Computed values

| Compound | System | Functional | Result |
|---|---|---|---|
| CHNH adsorbed on the Ir (111) facet | - | rev-vdW-DF2 | net charge of the adsorbed species by Bader analysis -0.15 e; work function shift on adsorption at 1 adsorbate per 1.03 nm² -0.85 eV; largest harmonic frequency of the adsorbed species 3389 cm-1 |
| tmm adsorbed on Cu(111) | tmm: trimethylenemethane | rev-vdW-DF2 | net charge of the adsorbed species by Bader analysis -0.41 e; work function shift on adsorption at 1 adsorbate per 0.9 nm² -0.54 eV; largest harmonic frequency of the adsorbed species 3077 cm-1 |